Calculated properties

We ran r²SCAN on HSE06 geometries on a rhodium-for-titanium substitution (Rh_Ti) in rutile titania (P4₂/mnm) (charge +2, spin 3/2, about C2 symmetry, nucleus: Ti with 6 O at 1.80 to 2.19 Å, 3.07 Å from the atom with the most spin, mean of 2 alike) (remark: the ground state is unsure) and found that its atomic spin population (Voronoi partitioning) is -0.004 electrons.
When a tantalum-for-hafnium substitution (Ta_Hf) in hafnium zirconate (Pc) (net spin 0 μB at charge -3 and 1 μB at charge -4) is calculated with DD-r²SCAN + one-dimensional multiphonon theory with HSE06 coupling (remark: from an extrapolated curve; the repulsion is overstated; such values missed their lab check badly, and real capture can be far faster), the direct NMP electron capture cross section, 300 K, charge state -3 is 3.1e-20 cm².
We ran rev-vdW-DF2 on CH₃CH₂CH₂ on the (100) surface of rhodium and found that its net adsorbate charge (Bader partitioning of the electron density) is -0.11 e, its work function shift on adsorption at 1 adsorbate per 1.16 nm² is -0.52 eV and its wavenumber of the stiffest harmonic adsorbate mode is 3015 cm⁻¹.
When the reaction CH3(g) + H* → CH4(g) (abstraction by a radical) at a surface Ge atom on Ge(111) surface covered with adsorbed hydrogen (1.25 nm² cell) is calculated with HSE06-D3(BJ)//r²SCAN+rVV10 (remark: r2SCAN+rVV10 missed its lab check on barriers; its electronic state is in doubt; no saddle was found), the overall reaction barrier, maximum energy rise from any state to a subsequent state, including product desorption is 0.13 eV.
When the band of the rock of CH3 bonded to N (mixed with the antisymmetric N-C stretch of CH3 bonded to N; the 4th highest in wavenumber of 4 such; 4 modes per cell) at the reacting site after the step O-H* + SiMe2(NMe2)2 → O-SiMe(NMe2)2* + CH4 on alpha-cristobalite SiO₂ (101) surface carrying 4.9 × 10¹⁴ single silanols/cm² (1.6 nm² cell) is calculated with GGA-PBEsol (remark: not checked against measurements; the product may have lower forms), the absolute IR intensity A per cell (E-field perpendicular to the surface) is 7.8 km/mol.
We ran HSE06 hybrid DFT on N_O near the a-HfO₂/a-InGa₃Zn₂O₈ interface (0.1 Å into the amorphous InGa3Zn2O8 from interface 1, at a site bonded to 2 Hf + 1 In) (remark: one site in one model; one charge is only metastable; the glass itself may hold the carrier; includes a wider rearrangement of the stack; not converged with the cell's size; its depth differs with its charge; this method missed its lab check; includes rebonding) and found that its vertical trap level E_T − E_V(a-InGa₃Zn₂O₈) for charge +1 → +2 is 1.36 eV, its Franck-Condon shift in the final state of the +1 → +2 charge transition is 1.99 eV and its mass-weighted structural difference between the equilibrium geometries in charge states +2 and +1 is 15.4 amu^½ Å.
We ran DD-PBE0 on O-site F in amorphous Ga-Zn mixed oxide ([Ga]:[Zn] = 5:1) (at an O site originally bonded to Ga at 1.82 Å, Ga at 1.84 Å, Ga at 1.95 Å, Fermi level at the conduction band minimum, against ½F2 and ½O2) (remark: a learned potential made the glass; not checked against measurements; one site in one model; may include the glass's own relaxation; includes a lasting rearrangement of the glass) and found that its defect formation energy E^f[X^q] for q = +1 is 0.25 eV.
We ran HSE06 on r²SCAN geometries on an O atom (bonded to 3 In and 1 Ga at 2.06 to 2.26 Å) in amorphous ternary oxide containing indium and gallium in a mole ratio of 1 to 5 (defect-free, quenched sample 8) (remark: such values missed their lab check; a learned potential made the glass; the sign means little, as η is near 1) and found that its NQCC C_Q for ¹⁷O is -2.08 MHz.
When the silicon-nitrogen pair (Si_As–N_As) in zinc-blende gallium(III) arsenide (F-43m) (charge -1, Cs symmetry, atom: the defect's Si, with 4 Ga as neighbours) is calculated with r2SCAN meta-GGA, the maximum eigenvalue of the atom's 3×3 on-site Hessian block (all other atoms frozen) is 13.1 eV/Å², the second-largest eigenvalue of the single-atom Hessian (all other atoms frozen) is 12.0 eV/Å² and the on-site force constant along the softest direction (all other atoms fixed) is 11.6 eV/Å².
When the splitting of an adsorbed H₂ molecule into 2 H adatoms on Cl-precovered Ir(111), Cl coverage 7.8 nm⁻² (1.03 nm² cell) is calculated with r²SCAN+rVV10//rev-vdW-DF2 (remark: not checked against measurements; the search may have missed a lower arrangement of the layer), the reaction energy relative to isolated adsorbed species, without coadsorbate interactions is -0.05 eV.
When F on O's site next to Ti on Hf's site in monoclinic HfO2 (P21/c) (charge -1, spin 1, on the O site with 3 Hf at a mean 2.08 Å, about C1 symmetry, nucleus: O with 2 Hf at 1.98 to 2.06 Å and 1 Ti at 2.13 Å, 2.13 Å from the atom with the most spin) is calculated with r²SCAN on HSE06 geometries (remark: the sign means little, as η is near 1), the ¹⁷O quadrupolar coupling constant C_Q is 0.37 MHz.
When the product adduct in the gas-phase ligand-exchange reaction of Hf(CH₃)Cl₃ with Al(CH₃)₃ to give Hf(CH₃)₂Cl₂ and Al(CH₃)₂Cl (singlet) is calculated with ωB97X-D3(BJ), the entropy change from the isolated reactants at 298 K and 1 bar is -159.9 J/(mol K), the length of the additional Cl-Al bond between the two reactants is 2.30 angstrom, the Cl-Al MBO (additional reactant–reactant bond) is 0.63 and the net charge of the first reactant fragment from Hirshfeld population analysis is 0.08 e.
When a monolayer of NbOI₂-type TaOBrI (Br and I on alternate bridges, with the metals paired across Br) (in a form with no polar shift, on its own relaxed lattice) is calculated with DFT-LDA (remark: not checked against measurements; it has no polar well), the ΔE relative to the polar phase is 0.0 meV per 8-atom cell.
When a substitutional technetium impurity (Tc_C) in diamond (carbon) (charge 0, spin 1/2, about D2d symmetry, nucleus: C with 4 C at 1.54 to 1.56 Å, 2.96 Å from the atom with the most spin, mean of 8 alike) is calculated with r²SCAN on HSE06 geometries (remark: in a test radical the isotropic part was over 25% off the all-electron value), the A_iso(¹³C) is -1.55 MHz and the ¹³C anisotropic hyperfine parameter b (A∥ = a + 2b) is 0.66 MHz.
We ran HSE06 hybrid DFT on interstitial O near the interface of monoclinic HfO2(001) on amorphous SiO2 (0.3 Å into the monoclinic HfO2 from interface 2, bonded to 2 O at charge +2, bonded to 2 Hf + 1 Si at charge -2) (remark: one site in one model; the defect moves or rebonds away from this site; its depth differs with its charge; this method missed its lab check) and found that its isotropic O-17 hyperfine coupling constant of the atom with the largest spin density, charge state +1 is -48.4 MHz.
We ran r2SCAN meta-GGA on rhenium diffusion by exchange with a vacancy in cubic rhodium aluminide (Pm-3m) (on Al's site, paired with a vacancy of Al) and found that its QTAIM (Bader) net atomic charge of Re at the saddle point is 0.46 e, its transition-state rhenium magnetic moment is 1.89 Bohr magnetons, its defect relaxation volume in the saddle-point configuration is 7.0 Å3 and its d_min(Re-Rh) at the TS is 2.30 angstrom.
When an O atom (bonded to 4 Ga; 2.64 Å from the defect) at interstitial H (charge -1; as H on metal; nearest metals Ga at 1.6 Å, Ga at 1.9 Å, Ga at 2.9 Å, Ga at 3.0 Å and Ga at 3.4 Å) in glassy Ga₂O₃ is calculated with HSE06 on r²SCAN geometries (remark: such values missed their lab check; a learned potential made the glass; usually not the lowest form at this charge; includes a lasting rearrangement of the glass; the sign means little, as η is near 1), the NQCC C_Q for ¹⁷O is 1.97 MHz.
We ran LAK on r²SCAN geometries on an O atom (bonded to 3 In and 1 Zn; 3.29 Å from the defect) at an O vacancy holding one H (charge -1; as H on metal; the missing O was bonded to 4 In; nearest metals In at 2.0 Å, In at 2.5 Å, In at 2.5 Å, Ga at 2.7 Å and In at 3.2 Å) in amorphous indium gallium zinc oxide with an atomic ratio of In:Ga:Zn = 10:1:1 (remark: such values missed their lab check; a learned potential made the glass; it may ionize in a larger cell; metals trap two of the electrons, and in HSE06 such forms are almost never as stable as charge +1; includes a lasting rearrangement of the glass; the sign means little, as η is near 1) and found that its NQCC C_Q for ¹⁷O is 1.88 MHz.
When amorphous indium gallium zinc oxide (In:Ga:Zn = 1:3:6 in atomic ratio) with interstitial chlorine (mean over sites) is calculated with HSE06 + transition-state theory with r²SCAN prefactors (remark: a learned potential made the glass; not checked against measurements; a lower hop is often missed; one hop doesn't show how mobile it is), the log10(rate/s⁻¹) of the lowest-barrier Cl hop to a new site, q = -1, T = 100 °C is -5.4, the log10(rate/s⁻¹) of the lowest-barrier Cl hop to a new site, q = -1, T = 250 °C is -0.2 and the log10(rate/s⁻¹) of the lowest-barrier Cl hop to a new site, q = -1, T = 400 °C is 2.7.
When interstitial H near the interfaces of HfO₂ on an interfacial SiO₂ layer on Si(001) (2.8 Å into the amorphous SiO2 from interface 3, the second interface of SiO2 with HfO2, bonded to 1 O at charge +1, bonded to 1 Si at charge -1) is calculated with HISS (remark: one site in one model; includes a wider rearrangement of the stack; its rebonding leaves an atom further out short of a bond; the same calculation in HSE06 missed its lab check), the (+1/-1) charge transition level above the Si VBM is 0.92 eV.
When O-site F in amorphous In-Ga mixed oxide ([In]:[Ga] = 1:1) (at an O site originally bonded to Ga at 1.85 Å, Ga at 1.88 Å, Ga at 2.04 Å) is calculated with DD-PBE0 (remark: a learned potential made the glass; not checked against measurements; one site in one model; includes a lasting rearrangement of the glass), the Fermi level, counted upwards from the conduction band minimum, at which the ion takes two electrons and parts into a neutral O vacancy and a distant ion (charge +1) is 0.56 eV.
We ran harmonic transition-state theory on RPBE//rev-vdW-DF2 on the reaction Ru(EtCp)(dmpd)* → Ru(EtCp)* + dmpd* on Ru(10-15) precovered with 5.9 CO per nm² (1.69 nm² cell, dmpd: 2,4-dimethylpentadienyl) (remark: the barrier may be too high, as the path starts above the reactants' lowest state; any barrier to entering the layer is left out; only an estimate, as no saddle converged; may be too fast, as any rise to the separated fragments isn't counted) and found that its decadic logarithm of the reactive sticking coefficient at 300 °C in the absence of blocking by the layer is -13.3.
We ran r²SCAN on r²SCAN+rVV10 geometries on the reaction Se-Se + H2 → Se-H + H-Se of one molecule with one Se-Se bond in GeSe₂ with an amorphous structure (at one 2.41 Å bond picked for a low transition state, with the attacked Se bonded to 1 Ge and 1 Se, and the leaving Se to 1 Se and 1 Ge at an angle of 96° to the bond) (remark: barely checked against measurements; a learned potential made the glass; probably about 0.2 eV too low, to judge by coupled cluster on molecules) and found that its transition-state energy relative to the gas-phase molecule and pristine glass is 1.46 eV and its activation energy relative to the molecule's lowest-energy state next to the bond is 1.23 eV.
We ran DD-PBE0 on r²SCAN geometries on an added Co atom in a-SrTiO₃ (mean over cells' lowest sites) (remark: not checked against measurements; a learned potential made the glass) and found that its trap level E_t − E_v (3+/2+) is 1.59 eV, its trap level E_t − E_v (2+/+) is 4.01 eV and its trap level E_t − E_v (+/0) is 4.78 eV.